formula; symmetry; case; method; remark; result
tetragonal HfCuSi2; #129; r2SCAN structure; LAK + Boltzmann transport with a constant relaxation time; the same calculation in r2SCAN missed its lab check on Hall coefficients for a constant mean free path; "initial slope dρ_H/dB of the ordinary Hall resistivity for B ∥ a at 295 K (negative if electron-like) 4.74 ×10⁻¹⁰ m³/C; ordinary Hall coefficient R_0 in the low-field limit (T = 295 K, H ∥ c, negative for electrons) 0.484 ×10⁻¹⁰ m³/C; orientation-averaged normal Hall coefficient at 295 K (low field, negative for n-type conduction) 3.32 ×10⁻¹⁰ m³/C"
amorphous InGaZnO4 (a-InGaZnO4); -; "Zn atom (bonded to 4 O; 3.33 Å from the defect) at interstitial H (charge -1; as H on metal; nearest metals Zn at 1.7 Å, Zn at 1.7 Å, In at 2.6 Å, Ga at 3.3 Å and Zn at 3.3 Å)"; HSE06 on r2SCAN geometries; "such values missed their lab check; a learned potential made the glass; usually not the lowest form at this charge"; electric quadrupole interaction constant C_Q(⁶⁷Zn) 17.8 MHz
(2×1)-reconstructed Si(100) surface with each dimer atom capped by a single H; -; "etch step (*Si)2(*SiH)SiF + HF(g) → (*Si)(*SiH)SiF2 + *SiH (HF breaking the Si-Si back bond; biaxially strained by -2%), 1.14 nm² cell"; transition-state theory on r2SCAN+rVV10; this method missed its lab check on barriers; "log base 10 of the number of barrier crossings per second per open site from the gas at 25 °C and 1 Torr -15.8; log base 10 of the number of barrier crossings per second per open site from the gas at 250 °C and 1 Torr -7.7; log base 10 of the number of barrier crossings per second per open site from the gas at 600 °C and 1 Torr -3.3; log10 of the rate constant in s⁻¹ for reaction from the adsorbed state at 25 °C -11.9; log10 of the rate constant in s⁻¹ for reaction from the adsorbed state at 250 °C -1.4; log10 of the rate constant in s⁻¹ for reaction from the adsorbed state at 600 °C 4.2"
the gas-phase reaction Si(OCH3)3(CH2CH2CH3) + SiF(OH)(OSiH3)2 → Si(OCH3)2(CH2CH2CH3)(OSiF(OSiH3)2) + CH3OH; -; "second reactant: a molecular model of a silanol beside a fluoride; surface modeled: silica"; transition-state theory with Eckart tunneling on ωB97M-V//ωB97X-D3(BJ); not checked against measurements; "base-10 logarithm of the high-pressure-limit probability of reaction per collision at 100 °C -17.0; base-10 logarithm of the high-pressure-limit probability of reaction per collision at 200 °C -15.4; base-10 logarithm of the high-pressure-limit probability of reaction per collision at 300 °C -14.3; base-10 logarithm of the high-pressure-limit probability of reaction per collision at 400 °C -13.4"
iPrOH adsorbed on β-Si3N4(0001) with 6.0 NH2 and 6.0 NH per nm²; -; coverage 0.67 per nm², intact; r2SCAN+rVV10; -; "energy cost of deforming the surface to its adsorbed geometry 0.14 eV; adsorbate distortion energy 0.02 eV; interaction energy of the strained adsorbate and surface in the distortion/interaction analysis -0.75 eV; nonlocal dispersion contribution to the adsorption energy -0.21 eV"
peroxo species hosting self-trapped holes (charge state +2) in amorphous In-Ga-Zn-O (cation composition 1:3:6); -; on atoms within a few Å of an O site at the top of the valence band, originally bonded to Zn at 1.83 Å, Zn at 1.84 Å, Zn at 1.89 Å, Fermi level at the conduction band minimum, against the perfect film; HSE06 (relaxed in HSE06); "a learned potential made the glass; not checked against measurements, and a related check on crystals missed; one site in one model"; formation energy in charge state +2 4.53 eV
cubic GaAs; #216; γ-line for a rigid shift of 1/6[11-2] on the (111) plane, in the glide set, with 10×10²⁰ free electrons per cm³; r²SCAN; -; Burgers vector magnitude of the slip 2.314 Å
Ti_In with added H near the a-HfO2/a-In3GaZn2O8 interface; -; 3.1 Å into the amorphous In3GaZn2O8 from interface 1; r²SCAN; "one site in one model; not checked against measurements"; "H dissociation energy to interstitial H 6.3 Å into a-In3GaZn2O8, E_F at the VBM of a-In3GaZn2O8 -0.14 eV; E_B, positive when bound, relative to interstitial H 6.3 Å deep in amorphous In3GaZn2O8, E_F at the centre of the amorphous In3GaZn2O8 gap -0.14 eV; binding energy versus interstitial H 6.3 Å into amorphous In3GaZn2O8, positive if bound, n-type limit with E_F at the a-In3GaZn2O8 CBM -0.14 eV"